{"compound": "Ta2TiSi6", "space_group": "C222", "system": "-1% uniaxial strain along [010]", "method": "PBE", "mean density of states in a window of roughly ±0.2 eV centred on EF [states/eV per atom]": 0.232}
{"compound": "TiCoGa5", "space_group": "P4/mmm, No. 123", "system": "-1% uniaxial strain along [001]", "method": "PBEsol", "mean density of states in a window of roughly ±0.2 eV centred on EF [states/eV per atom]": 0.425}